With r²SCAN+rVV10, we obtain for rhombohedral Bi₂CaO₄ [R-3m] a calculated density of 6.823 g/cm3, a mean nearest-neighbour distance of 2.141 Å, a unit cell dimension a of 3.912 Å, a unit-cell edge length c of 28.76 Å and a Ca-site bond length averaged over the 6 nearest neighbours of 2.457 Å.

Calculations on rhombohedral Al₃InAsSb₃ [R3m] with r²SCAN yield a ΔEf of -0.31 eV per atom.